We ran DFT-r2SCAN on RbBaTiNbO6 (space group #160) and found that its G-modulus is 35 GPa and its Young modulus is 95 GPa. When Cu2Pt4SiB2S10 (space group P2221) is calculated with DFT-r2SCAN, the G-modulus is 44 GPa and the Young modulus is 115 GPa. When ZnInN2 (space group #122) is calculated with r2SCAN+rVV10, the G-modulus is 34 GPa and the Young modulus is 95 GPa. We ran DFT-r2SCAN on Sc3Zr4Tc16Zn (space group P3m1) and found that its G-modulus is 44 GPa and its Young modulus is 124 GPa. When CsWO3 (space group Pm-3m) is calculated with DFT-r2SCAN, the G-modulus is 139 GPa and the Young modulus is 342 GPa. When Sr3LaAgMn2O9 (space group #107) is calculated with r2SCAN+U, the G-modulus is 64 GPa and the Young modulus is 166 GPa. We ran r2SCAN+rVV10 on Cs2Cd5SnSe8 (space group #9) and found that its G-modulus is 10 GPa and its Young modulus is 27 GPa. When Li2PdAu (space group Fm-3m) is calculated with DFT-r2SCAN, the G-modulus is 21 GPa and the Young modulus is 57 GPa. When HgAl2GeAs4 (space group #121) is calculated with r2SCAN+rVV10, the G-modulus is 38 GPa and the Young modulus is 97 GPa. We ran r2SCAN+rVV10 on magnesium indium sulfide (space group #74) and found that its G-modulus is 29 GPa and its Young modulus is 77 GPa. We ran DFT-r2SCAN on Mn5Sn7 (space group I4mm) and found that its G-modulus is 31 GPa and its Young modulus is 79 GPa. We ran DFT-r2SCAN on TlCuCd2Sb2Se2S4 (space group #121) and found that its G-modulus is 14 GPa and its Young modulus is 35 GPa.